DFT results

crystal	case	functional	remark	result
V_In with added H near the a-HfO2/a-In3GaZn2O8 interface	3.2 Å deep in a-In3GaZn2O8, measured from interface 1	HISS	one site in one model; the same calculation in HSE06 missed its lab check	0/-2 CTL referenced to the VBM of amorphous In3GaZn2O8 1.84 eV
V_O with added S near the a-Al2O3/a-In3GaZn2O8 interface	0.4 Å deep in a-Al2O3, measured from interface 1	TASK	one site in one model; the same calculation in HSE06 missed its lab check	+2/0 CTL referenced to the VBM of amorphous In3GaZn2O8 0.68 eV